DFT results

DFT-r2SCAN predicts that AlRhF₆ (R3̄, rhombohedral) has a self-trapped hole (STH) binding energy of 0.91 eV and a hole polaron level above the VBM of 1.93 eV.